Calculated properties

Mo3V4 (space group R-3m), (0001)-oriented surface, 18.6 Å film by LDA => calculated VBM–CBM gap 0.0 eV
In4Cu3Ni5 (space group P3m1), Cu-site Au (next to 5 In and 9 Ni), 1 in 9 by HSE06 => substitution energy 0.2 eV
MnS2 (space group P63mc) by LDA => net magnetic moment μ 0.9 μB per atom
SnZn2O4 (space group Cmmm) by PBEsol => mean atomic volume 12 Å^3/atom
Cu3Au8 (space group C2/m), neutral H interstitial, 33-atom cell, Cu-rich by vdW-DF3-opt1 (remark: doubtful: it includes the strain energy of another functional's geometry) => E_f 0.5 eV
Pd2NpGe2 (space group I4/mmm), (100)-oriented surface, 8.2 Å film by r²SCAN => net magnetic moment μ 0.9 μB per atom
ordered Sc0.5In0.5N (space group P3m1) by PBEsol (remark: doubtful) => εs 14
CrPd2Au (space group P4/mmm) by HISS (remark: doubtful: the run may have ended in a false, metastable or unconverged electronic or spin state) => net magnetic moment μ 1.1 μB per atom
Al12Co2Ni (space group C2/m) by r2SCAN-L => DOS within ~0.4 eV of EF 0.379 states/eV per atom
La2Ru2GeSi (space group P4mm) by HSE06 => DOS within ~0.4 eV of EF 0.563 states/eV per atom
Al4IrYSi2 (space group P4/mmm), Al-site Ge, 1 in 16 by PET-OMat-S (machine-learned potential) => substitution energy 0.8 eV
ordered Sn0.5Ge0.5SSe (space group Cm), free-standing 2D crystal, 1 layer by SevenNet-0+D3(BJ) (machine-learned potential) => cleavage energy Ecl 0.3 J m-2